Simulation summary

Within MEAM (force field), hexagonal Mg2Li(0001) in P63/mmc, no. 194 (22.7 Å slab) is found to have a surface energy of 0.72 J/m2.
Within r²SCAN+rVV10, monoclinic Ti2SiGe(100) in C2/m, no. 12 (8.7 Å slab) (remark: doubtful: it includes the strain energy of another functional's geometry) is found to have a surface energy of 1.30 J/m2.
orthorhombic RhGe(001) in Pnma, no. 62 (13.0 Å slab) was studied in vdW-DF-cx (remark: doubtful: it includes the strain energy of another functional's geometry), where its surface energy equals 1.89 J/m2.
The (001) surface of anatase-type SnO2 in I41/amd (5.2 Å film) was studied in rigid-ion Morse (force field), where its surface energy equals 1.45 J/m2.
Within PBEsol, orthorhombic CuLi2O2(010) in Immm, no. 71 (5.5 Å slab) is found to have a surface energy of 0.70 J/m2.
Within LDA, hexagonal ZrHfC2(11-20) in P-6m2, no. 187 (10.0 Å slab) (remark: doubtful: it includes the strain energy of another functional's geometry) is found to have a surface energy of 3.78 J/m2.
orthorhombic NiFe2(110) in Cmme, no. 67 (3.5 Å slab) was studied in r²SCAN (remark: doubtful: it includes the strain energy of another functional's geometry), where its surface energy equals 2.44 J/m2.
Within PBEsol, monoclinic Al5Ni3Fe2(010) in C2/m, no. 12 (7.9 Å slab) (remark: doubtful) is found to have a surface energy of 2.22 J/m2.
Within r²SCAN, D023 Al3Zr(100) (10.0 Å slab) is found to have a surface energy of 1.81 J/m2.
Within PBEsol, antifluorite Rb2Se(111) (18.4 Å slab) is found to have a surface energy of 0.15 J/m2.
monoclinic Al2NiCo(100) in P21, no. 4 (9.2 Å slab) was studied in MEAM (force field), where its surface energy equals 1.53 J/m2.
Within r²SCAN+rVV10, the (10-10) surface of In6P3SbAs2 in P31m (19.2 Å film) is found to have a surface energy of 0.65 J/m2.
Within PBEsol, monoclinic Ga4InPSb4(010) in Cm, no. 8 (8.6 Å slab) is found to have a surface energy of 0.52 J/m2.
Within PET-OMat-S (machine-learned potential), B2 AlRu(110) (4.2 Å slab) is found to have a surface energy of 2.22 J/m2.
cubic CdO(110) in F-43m, no. 216 (10.8 Å slab) was studied in PBE (remark: doubtful: it includes the strain energy of another functional's geometry), where its surface energy equals 0.71 J/m2. As measured, CdO (Fm-3m) has a mean surface energy of 0.5 J/m² (rough surface enthalpy from heat of dissolution of powder, heat of solution calorimetry).
Within PBEsol, the (11-20) surface of MoP in P-6m2 (9.6 Å film) is found to have a surface energy of 2.73 J/m2.